Computed values

Formula	System	Functional	Remark	Result
H-terminated GaN(0001)	neutral B atom on Ga's site, 3/4 ML H, 1.05 nm² supercell	ωB97M-V//r2SCAN+rVV10	r2SCAN+rVV10 missed its lab check	segregation energy from the fifth atomic layer to the top atomic layer (a covered site) (negative if favourable) -0.39 eV; segregation energy from the fifth atomic layer to the top atomic layer (a threefold site) (negative if favourable) -1.07 eV; energy change on moving the solute from the fifth to the third atomic layer (negative if favourable) -0.20 eV
SiO₂ on InGaZnO₄ (both amorphous, model 2)	In atom (bonded to 5 O at 2.00 to 2.47 Å; 0.1 Å into the amorphous InGaZnO4 from the interface) in a stack	r2SCAN ΔSCF on HSE06 geometries	atoms' shifts narrowly missed their lab check; one small model of the interface	In 3d CLS vs. mean BE inside a-InGaZnO₄ 0.42 eV